{"compound": "Sc4TaC3SBr", "space_group": "R3m", "method": "DFT-r2SCAN", "total magnetic moment per atom [μB/atom]": 0.00}
{"compound": "Mg6SbAsN2", "space_group": "Pmma", "method": "r²SCAN+rVV10", "D_calc [g/cm³]": 3.96, "E_compound − E_competing phases [meV per atom]": 5, "cohesive energy E_c [eV/atom]": 3.48}